formula; symmetry; system; method; remark; result
AlN; P63mc; ordered alloy with S on 1 of 8 N sites, wurtzite structure, neutral Al8N7S cell of symmetry P3m1, in shear on (10-10) along [-12-10], other stresses relaxed; RPBE; -; "true shear stress (at 1.4% shear strain) 1.45 GPa; true shear stress (at 3.5% shear strain) 3.60 GPa; true shear stress (at 7% shear strain) 7.00 GPa; true shear stress (at 10.5% shear strain) 10.0 GPa; true shear stress (at 14% shear strain) 12.6 GPa; true shear stress (at 17.5% shear strain) 14.5 GPa"
TiSi2; Fddd; C54 structure, axes b < a < c, in shear on (011) along [0-11], other stresses relaxed; RPBE; -; "true shear stress (at 21% shear strain) 18.1 GPa; true shear stress (at 24.5% shear strain) 18.6 GPa; true shear stress (at 26.2% shear strain) 18.1 GPa; true shear stress (at 28% shear strain) 17.0 GPa"
Si; Fd3̄m; ordered substitutional alloy with Ga occupying 1/16 of the Si sites, Si₁₅Ga (F4̄3m), uncharged cell, pure shear stress on (111) along [112̄], other stresses zero; RPBE; -; "true shear stress (at 21% shear strain) 6.57 GPa; true shear stress (at 24.5% shear strain) 6.85 GPa; true shear stress (at 28% shear strain) 7.02 GPa; true shear stress (at 31.5% shear strain) 7.03 GPa; true shear stress (at 35% shear strain) 6.84 GPa"
NiAl; Pm-3m; in shear on (123) along [-1-11], other stresses relaxed; RPBE; -; "true shear stress (at 42% shear strain) 7.28 GPa; true shear stress (at 45.5% shear strain) 7.07 GPa"
trigonal SiO₂; P3₁21; α-quartz phase, sheared on the (0001) plane in the [1̄21̄0] direction, remaining stresses relaxed to zero; r2SCAN; the indices depend on the axes' setting, which may be turned 180° about c from the usual one; "true shear stress (at 1.4% shear strain) 0.74 GPa; true shear stress (at 3.5% shear strain) 1.78 GPa; true shear stress (at 7% shear strain) 3.48 GPa; true shear stress (at 10.5% shear strain) 5.27 GPa"
cubic MgO (magnesium oxide); Fm3̄m; under (110)[001] shear, all other stress components relaxed; PBEsol; -; "true shear stress (at 21% shear strain) 29.7 GPa; true shear stress (at 24.5% shear strain) 34.1 GPa; true shear stress (at 28% shear strain) 37.7 GPa"
cubic Pd; Fm3̄m; under (111)[11̄0] shear, all other stress components relaxed; PBEsol; -; "true shear stress (at 1.4% shear strain) 0.51 GPa; true shear stress (at 3.5% shear strain) 1.21 GPa; true shear stress (at 7% shear strain) 1.97 GPa; true shear stress (at 10.5% shear strain) 2.33 GPa; true shear stress (at 14% shear strain) 2.67 GPa; true shear stress (at 16.5% shear strain) 2.84 GPa"
rhombohedral Al₂O₃ (aluminum oxide); R3̄c; corundum phase, relaxed shear deformation on the (112̄0) plane in the [11̄00] direction; RPBE; -; true shear stress (at 15.7% shear strain) 15.7 GPa
GaAs (gallium arsenide); F4̄3m; ordered substitutional alloy with Sb occupying 1/4 of the As sites, Ga₄As₃Sb (P4̄3m), uncharged cell, pure shear stress on (111) along [112̄], other stresses zero; PBEsol; -; "true shear stress (at 1.4% shear strain) 0.44 GPa; true shear stress (at 3.5% shear strain) 1.06 GPa; true shear stress (at 7% shear strain) 1.99 GPa; true shear stress (at 10.5% shear strain) 2.77 GPa; true shear stress (at 14% shear strain) 3.41 GPa; true shear stress (at 17.5% shear strain) 3.88 GPa"
RuAl; Pm-3m; under a constant hydrostatic tension of 2 GPa, in shear on (110) along [001], other stresses relaxed, stress and strain counted from the hydrostatic state; RPBE; past the first instability in r2SCAN; "true shear stress (at 21% shear strain) 15.5 GPa; true shear stress (at 24.5% shear strain) 15.3 GPa; true shear stress (at 28% shear strain) 14.8 GPa"
tetragonal WSi₂ (tungsten silicide); I4/mmm; C11b-type, pure shear on (110) along [11̄1] (other stresses relaxed) with a constant 2 GPa hydrostatic tensile preload, stress and strain zeroed at the preload; RPBE; -; "true shear stress (at 21% shear strain) 25.0 GPa; true shear stress (at 24.5% shear strain) 25.4 GPa; true shear stress (at 26.2% shear strain) 25.2 GPa; true shear stress (at 28% shear strain) 24.4 GPa"
Rh; Fm-3m; in shear on (111) along [1-10], other stresses relaxed; RPBE; -; "true shear stress (at 15.1% shear strain) 12.7 GPa; true shear stress (at 17.5% shear strain) 12.3 GPa"
Ge; Fd-3m; in shear on (110) along [1-10], other stresses relaxed; PBEsol; -; "true shear stress (at 1.4% shear strain) 0.50 GPa; true shear stress (at 3.5% shear strain) 1.24 GPa; true shear stress (at 7% shear strain) 2.42 GPa; true shear stress (at 10.5% shear strain) 3.46 GPa; true shear stress (at 14% shear strain) 4.27 GPa; true shear stress (at 17.5% shear strain) 4.86 GPa"
SiC; F-43m; in shear on (111) along [11-2], other stresses relaxed; PBEsol; -; "true shear stress (at 1.4% shear strain) 2.05 GPa; true shear stress (at 3.5% shear strain) 4.94 GPa; true shear stress (at 7% shear strain) 9.24 GPa; true shear stress (at 10.5% shear strain) 12.9 GPa; true shear stress (at 14% shear strain) 16.0 GPa; true shear stress (at 17.5% shear strain) 18.6 GPa"
cubic Ir; Fm3̄m; (111)[112̄] shear with a fixed superimposed hydrostatic pressure of 4 GPa, other stresses relaxed to their hydrostatic values, stress and strain in excess of the hydrostatic preload; RPBE; past the first instability in r2SCAN; "true shear stress (at 12.2% shear strain) 17.9 GPa; true shear stress (at 14% shear strain) 18.5 GPa; true shear stress (at 15.1% shear strain) 18.6 GPa; true shear stress (at 17.5% shear strain) 18.1 GPa"
hexagonal TaN (tantalum nitride); P6̄m2; WC-type, (0001)[11̄00] shear under constant 2 GPa hydrostatic tension, other stress components relaxed, stress and strain relative to the hydrostatic state; r2SCAN; -; "true shear stress (at 1.4% shear strain) 3.44 GPa; true shear stress (at 3.5% shear strain) 8.54 GPa; true shear stress (at 7% shear strain) 16.6 GPa; true shear stress (at 10.5% shear strain) 23.6 GPa; true shear stress (at 12.2% shear strain) 26.0 GPa; true shear stress (at 14% shear strain) 27.7 GPa"